First-principles data

| Compound | Case | Method | Remark | Result |
|---|---|---|---|---|
| InSb$_2$Te$_4$ | two-dimensional (2D) nanosheet | HSE06+D3(BJ) | doubtful | electronic DOS in a window of about ±0.2 eV centered on the Fermi energy 0.426 states/eV per atom |
| Mn$_2$Ga$_2$Se$_5$ | two-dimensional (2D) nanosheet, bilayer, parallel stacking, Se over Se | DFT-LDA | - | electronic DOS in a window of about ±0.2 eV centered on the Fermi energy 0.285 states/eV per atom; max. atomic spin moment m$_s$ 4.071 μB |
| Ni$_3$GaTe$_2$ | two-dimensional (2D) nanosheet, bilayer, 180° twist, Te on top of Ni | rMS-RPBEl | - | electronic DOS in a window of about ±0.2 eV centered on the Fermi energy 0.578 states/eV per atom |
| MnSeTe | two-dimensional (2D) nanosheet, parallel-stacked bilayer, Se on top of Mn | rVV10 | - | electronic DOS in a window of about ±0.2 eV centered on the Fermi energy 0.565 states/eV per atom; spin polarization near E$_F$ 14.01 %; max. atomic spin moment m$_s$ 3.020 μB; bilayer E$_{bind}$ per unit area 0.413 J/m2 |
| Ni$_2$SnTe$_2$ | two-dimensional (2D) nanosheet, bilayer, one layer rotated by 180°, Te directly above Te | r2SCAN+D3(BJ) | - | electronic DOS in a window of about ±0.2 eV centered on the Fermi energy 0.605 states/eV per atom; bilayer E$_{bind}$ per unit area 0.318 J/m2 |
| TaNbCSe$_2$ | two-dimensional (2D) nanosheet, bilayer, 180° twist, Se on top of C | v2-sregTM | - | electronic DOS in a window of about ±0.2 eV centered on the Fermi energy 0.230 states/eV per atom |
| PbSnSe2 | sheet, two layers, parallel, Pb over Sn | DFT-LDA | - | electronic DOS in a window of about ±0.2 eV centered on the Fermi energy 0.296 states/eV per atom |
| ordered Sn$_{0.5}$Ge$_{0.5}$Te | two-dimensional (2D) nanosheet, bilayer, 180° twist, Sn on top of Ge | r2SCAN+rVV10 | - | electronic DOS in a window of about ±0.2 eV centered on the Fermi energy 0.200 states/eV per atom; bilayer E$_{bind}$ per unit area 0.346 J/m2 |